Calculated properties

SevenNet-0 (machine-learned potential) predicts that a neutral Nb-on-Bi antisite defect (Nb_Bi) in BiNbLi2O6 [R3, no. 146] (40-atom supercell, referenced to the pure elements) has a ΔE_f of -6.43 eV.
DFT-r2SCAN gives InAsCrO6 [P312] a calculated band gap of 0.00 eV.